DFT (r2SCAN) run on La8Ir4Ag (space group C2/m) finished: number of electrons in occupied 5d states per La atom = 2.1, centroid of the occupied La 5d PDOS (E_F = 0) = -2.17 eV, number of electrons in occupied 4f states per La atom = 0.2, centroid of the occupied La 4f PDOS (E_F = 0) = -2.34 eV, number of electrons in occupied 5d states per Ir atom = 8.0, centroid of the occupied Ir 5d PDOS (E_F = 0) = -2.76 eV
DFT (r2SCAN) run on tetragonal AlInPd₂Ni₂Ti₂ (space group P-4m2, tetragonal) finished: number of electrons in occupied 3d states per Ti atom = 2.8, centroid of the occupied Ti 3d PDOS (E_F = 0) = -2.30 eV, number of electrons in occupied 3d states per Ni atom = 8.9, centroid of the occupied Ni 3d PDOS (E_F = 0) = -1.96 eV, number of electrons in occupied 4d states per Pd atom = 9.2, centroid of the occupied Pd 4d PDOS (E_F = 0) = -4.10 eV